Computed values

With transition-state theory on r2SCAN+rVV10 (no better than guessing on published processes), we obtain for the initial uptake of MoCl5 after the inhibitor bis(dimethylamino)dimethylsilane (100 Pa; a full layer wherever it stays) on NH₂/NH-terminated a-Si₃N₄ (4.3 and 4.3 nm⁻², respectively) versus OH-terminated a-SiO₂ (4.1 nm⁻²) (P_prec = 10 Pa) (remark: this method missed its lab check on sticking probabilities; first steps on ideal surfaces, not a film's selectivity; one patch of a glass that a learned potential made; the slab has a lower form; this approach missed its lab check on selectivity) a log10 of the uptake rate on Si3N4 over that on SiO2 (250 °C) of 6.8.